Within HSE06 ΔSCF on r2SCAN+rVV10 geometries, an O atom (in a molecule with no bond to the surface; bonded to C; accepting 2 H bonds from O) of intact adsorbed MeCHO on amorphous SiO2 with 4.1 OH groups/nm² (coverage 0.69 × 10¹⁴ cm⁻²) (remark: its lab check passed, but had no case like this; one small patch, and a learned potential made the glass; the surface is metastable, as it has a lower form; at best metastable, as a reacted form is lower; less sure, as electrons probably drifted into a level that the hole pulls down) is found to have an EB(O 1s) (adsorbate-free surface E_vac = 0, calibrated to one experimental line) of 539.05 eV and an O 1s chemical shift referenced to the substrate's own O 1s line of 0.88 eV.